DFT results

Crystal & Symmetry & Case & Functional & Remark & Result \\
\hline
AlMn$_{4}$ & I4/m & - & PET-OMat-S (machine-learned potential) & - & Hill shear modulus 96.15 GPa; polycrystalline Young's modulus (Hill) 246.8 GPa; elastic modulus C$_{11}$ 312.1 GPa; elastic modulus C$_{12}$ 104.0 GPa; elastic modulus C$_{13}$ 151.5 GPa; elastic modulus C$_{33}$ 271.9 GPa \\
MgHgO2 & Pmmn & - & r2SCAN meta-GGA & - & E$_{f}$ -1.56 eV atom⁻¹ \\
HfTl$_{2}$Cl$_{4}$Br$_{2}$ & C2/m & - & r2SCAN0 & - & theoretical smallest direct gap 5.798 eV \\
AlGaNi$_{2}$Sr & I$\bar{4}$m2 & - & MACE-MPA-0 (machine-learned potential) & - & softest optical mode frequency at q = 0 (negative if unstable) 114.1 cm-1 \\
Mn$_{2}$BaGe$_{2}$ & I4/mmm & spins alternating (100) planes & rVV10 & - & magnetization M 0.00 Bohr magnetons per atom \\
SrSi2-type BaSi$_{2}$ & - & +1.5% biaxial strain in the (001) plane, other dimensions held & r2SCAN meta-GGA & - & mean distance to the closest neighbouring atom 2.784 Å; shortest bond length from Si to its first coordination sphere 2.472 Å; first-shell Si bond distance (max.) 2.479 Å \\
SnCrO$_{2}$ & P6$_{3}$/mmc & spins 90° spiral & DFT-LDA & - & magnetization M 0.00 Bohr magnetons per atom \\
CoNi3 & P-6m2 & - & PBEsol+SOC & doubtful: the average over energy may be far from the value at the Fermi level itself, and can even change the other way & N(E) within ~0.2 eV of E$_{F}$ 1.446 states/eV per atom \\
ZrLaN$_{2}$ & R$\bar{3}$m & - & RPA@r2SCAN & - & E$_{f}$ -1.61 eV atom⁻¹ \\
GaB$_{2}$As$_{2}$Sb & Imm2 & - & PET-OMat-S (machine-learned potential) & without LO-TO splitting & maximum zone-center phonon frequency (no LO-TO splitting) 610 cm-1 \\
AlAgPtSc & F$\bar{4}$3m & on the lattice of ScPtCuAl & HSEsol+SOC & - & theoretical electronic band gap 0.00 eV \\
Pb$_{5}$Se$_{5}$Te & C2/m & - & r2SCAN meta-GGA & - & atomic volume 31.3 Å^3/atom \\
CoKBr$_{3}$ & P6$_{3}$/mmc & no spin & PBEsol+SOC & doubtful: it includes the strain energy of another functional's geometry & energy relative to the ferromagnetically initialized state 334.0 meV per Co atom \\
Co$_{7}$Pt$_{3}$Fe$_{2}$ & C2/m & - & EAM (force field) & - & bulk modulus B$_{0}$ 186 GPa \\
SeS & C2 & - & r2SCAN+D4 & - & atomic volume 27.7 Å^3/atom \\
InAuNi$_{2}$ & P4/mmm & +1.5% biaxial strain in the (100) plane, other dimensions held & MACE-MPA-0 (machine-learned potential) & - & strain energy 6.066 meV/atom; mean in-plane stress σ$_{∥}$ (positive = tensile) 4.202 GPa \\